When Ba₂ZrO₄ in the Ruddlesden-Popper structure ((001) film biaxially strained by +2%, P42/ncm structure, indexed on the parent RP cell with a ≤ b, single domain, clamped at constant strain, 0 K) is calculated with DFT (PBEsol) (remark: not checked against measurements), the ΔD/(ε_0 ΔE) normal to the film between E = ±1 MV/cm is 18.8, the induced OOP polarization at a bias field of 1 MV/cm is 1.58 μC/cm2 and the energy stored per unit volume at a through-thickness field of 1 MV/cm is 0.79 J/cm³.

We ran DFT-LDA on anatase TiO2 with 2 Ga for Ti and 2 Ta for Ti in 8 formula units (lowest arrangement found, stress-free, space group C2/m, the ideal anatase cell's axes a ≤ b, single domain at 0 K and fixed strain) (remark: the same calculation in r2SCAN+rVV10 missed its lab check) and found that its large-signal permittivity along a over ±1 MV/cm is 33.5, its dielectric polarisation induced along a by a 1 MV cm⁻¹ field is 2.88 μC/cm2 and its ESD at 1 MV/cm along a is 1.43 J/cm³.

When Ga-doped rutile TiO₂ with 2 Ga replacing Ti and 2 interstitial Li per 8 formula units (most stable configuration found, fully relaxed cell, C2 symmetry, parent rutile axes a ≤ b, monodomain response at 0 K and fixed strain) is calculated with DFT (PBEsol) (remark: the same calculation in r2SCAN+rVV10 missed its lab check; functionals give different forms of the rutile cell; undoped rutile TiO2 comes out much too soft), the relative permittivity ε_r in the c direction from the D–E chord between ±1 MV/cm is 46.9, the dielectric polarization induced by a c-axis bias of 1 MV/cm of the stiffer polarity is 4.04 μC/cm2, the electrostatic energy density stored under a c-axis field of 1 MV/cm in the stiffer sense is 2.01 J/cm³, the change in c-axis polarization on applying 1 MV/cm along c with the softer polarity is 4.09 μC/cm2 and the c-axis energy storage density (ESD) at 1 MV/cm for the softer polarity is 2.04 J/cm³.

When an anatase cell of 16 TiO₂ units with aluminum replacing 1 of the titanium atoms and 1 H in the interstices (lowest-energy configuration found, relaxed to zero stress, space group P1, parent anatase axes with a ≤ b, single domain at 0 K and constant strain) is calculated with DFT-LDA (remark: the same calculation in r2SCAN+rVV10 missed its lab check), the large-signal permittivity along b over ±1 MV/cm is 47.2, the b-axis polarisation at 1 MV/cm relative to zero field is 4.09 μC/cm2 and the stored energy density U under an electric field of 1 MV/cm along b is 2.03 J/cm³.

When perovskite-type SrTiO₃ in which hafnium replaces 1 of the titanium atoms in 4 formula units (fully strained (001) film on SrVO₃, space group P4, axes a_pc ≤ b_pc, single domain, T = 0 K, fixed strain) is calculated with r2SCAN+rVV10 with PBEsol's Born charges and ε∞ (remark: this method missed its lab check; for one orientation of the dopants; the cell is polar, so this may be a frozen ferroelectric's response; omits the quantum motion that keeps real SrTiO3 non-polar), the ΔD/(ε_0 ΔE) normal to the film between E = ±1 MV/cm is 39.7, the out-of-plane polarization change ΔP_⊥ under a field of 1 MV/cm applied in the stiffer sense is 3.30 μC/cm2 and the stored energy density at an out-of-plane field of 1 MV/cm in the stiffer direction is 1.67 J/cm³.

When anatase TiO2 with 2 Nd for Ti and 1 O vacancy in 12 formula units (lowest arrangement found, stress-free, space group P1, the ideal anatase cell's axes a ≤ b, single domain at 0 K and fixed strain) is calculated with DFT-LDA (remark: the same calculation in r2SCAN+rVV10 missed its lab check; the anatase cell is partly reconstructed), the large-signal permittivity along a over ±1 MV/cm is 27.0, the induced polarization along the a axis at 1 MV/cm for the stiffer field polarity is 2.28 μC/cm2, the a-axis stored energy density U at 1 MV/cm for the stiffer polarity is 1.14 J/cm³, the P_ind at 1 MV/cm along the more polarizable of +a and −a is 2.32 μC/cm2 and the stored energy density ∫E dP from 0 to 1 MV/cm along a, in the softer sense is 1.16 J/cm³.

We ran DFT-LDA on the anatase phase of TiO₂ (monodomain I41/amd phase under -0.5% (001) epitaxial strain, ideal anatase axes chosen so that a ≤ b, 0 K, lattice vectors fixed) (remark: the same calculation in r2SCAN+rVV10 missed its lab check) and found that its ΔD/(ε_0 ΔE) normal to the film between E = ±1 MV/cm is 27.5, its induced OOP polarization at a bias field of 1 MV/cm is 2.35 μC/cm2 and its energy stored per unit volume at a through-thickness field of 1 MV/cm is 1.18 J/cm³.

When a (100) superlattice of rutile TiO2 and SiO2 (3 and 1 cation planes in turn, stress-free, space group P2/m, the ideal rutile cell's axes, single domain at 0 K and fixed strain) is calculated with DFT (PBEsol) (remark: the same calculation in r2SCAN+rVV10 missed its lab check; undoped rutile TiO2 comes out much too soft), the out-of-plane dielectric constant between fields of ±1 MV/cm is 49.0, the out-of-plane polarisation induced by a field of 1 MV/cm is 4.25 μC/cm2 and the stored energy density at an out-of-plane field of 1 MV/cm is 2.12 J/cm³.

When TiO₂:Mg (rutile, 1 Mg_Ti + 1 V_O in 8 f.u.) (single-domain (110) thin film coherent with SnO₂, at 0 K and constant strain, energetically preferred among sampled configurations, P1 structure, axes a ≤ b of the rutile parent cell) is calculated with DFT (PBEsol) (remark: the same calculation in r2SCAN+rVV10 missed its lab check; for one orientation of the dopants; the cell is polar, so this may be a frozen ferroelectric's response; undoped rutile TiO2 comes out much too soft), the ΔD/(ε_0 ΔE) normal to the film between E = ±1 MV/cm is 32.9, the out-of-plane polarization change ΔP_⊥ under a field of 1 MV/cm applied in the stiffer sense is 2.82 μC/cm2 and the stored energy density at an out-of-plane field of 1 MV/cm in the stiffer direction is 1.41 J/cm³.

When (Al, Ta) co-doped anatase TiO₂ (2 Al_Ti + 2 Ta_Ti in 8 f.u.) (lowest-energy configuration found, relaxed to zero stress, space group C222, parent anatase axes with a ≤ b, single domain at 0 K and constant strain) is calculated with DFT-LDA (remark: the same calculation in r2SCAN+rVV10 missed its lab check), the large-signal permittivity along b over ±1 MV/cm is 29.3, the b-axis polarisation at 1 MV/cm relative to zero field is 2.51 μC/cm2 and the stored energy density U under an electric field of 1 MV/cm along b is 1.25 J/cm³.

When Ruddlesden-Popper Sr5Ti4O13 ((001) film at +0.5% biaxial strain, space group Cc, the ideal Ruddlesden-Popper cell's axes a ≤ b, single domain at 0 K and fixed strain) is calculated with DFT (PBEsol) (remark: the same calculation in r2SCAN+rVV10 missed its lab check; functionals disagree on whether it's polar; the cell is polar, so this may be a frozen ferroelectric's response), the ΔD/(ε_0 ΔE) normal to the film between E = ±1 MV/cm is 47.0, the out-of-plane polarization change ΔP_⊥ under a field of 1 MV/cm applied in the stiffer sense is 4.06 μC/cm2 and the stored energy density at an out-of-plane field of 1 MV/cm in the stiffer direction is 2.02 J/cm³.

We ran r2SCAN+rVV10 with PBEsol's Born charges and ε∞ on TiO₂ in the rutile structure with Ti partially replaced by Al and Ta (1 and 1, respectively, in 8 formula units) (most stable configuration found, (101)-oriented film coherently strained on IrO₂, P1 symmetry, axes of the ideal rutile cell, monodomain, 0 K, fixed strain) (remark: this method missed its lab check; for one orientation of the dopants; undoped rutile TiO2 comes out much too soft) and found that its ΔD/(ε_0 ΔE) normal to the film between E = ±1 MV/cm is 104, its out-of-plane polarization change ΔP_⊥ under a field of 1 MV/cm applied in the stiffer sense is 8.61 μC/cm2 and its stored energy density at an out-of-plane field of 1 MV/cm in the stiffer direction is 4.17 J/cm³.